DFT results

rhombohedral HfSiC2 (R3m, no. 160), -2% strain applied along the [0001] axis; optB88-vdW; E_strain: 5.356 meV/atom; uniaxial tensile stress (negative in compression): -6.497 GPa
zinc-blende ZnSe (F-43m), -1.6% uniaxial strain along [001]; PET-OMAD-S+D3(BJ) (machine-learned potential); E_strain: 0.798 meV/atom; uniaxial tensile stress (negative in compression): -0.723 GPa